Within LAK on r2SCAN geometries, an O atom (bonded to 1 In and 3 Zn; 3.61 Å from the defect) at interstitial H (charge +1; as a hydroxyl; nearest metals Ga at 2.3 Å, Ga at 2.7 Å, Zn at 2.7 Å, In at 2.8 Å and Zn at 3.0 Å) in amorphous InGaZnO4 (cooled at 270 K/ps) (remark: such values missed their lab check; a learned potential made the glass) is found to have a quadrupole coupling C_Q of ¹⁷O of 2.43 MHz.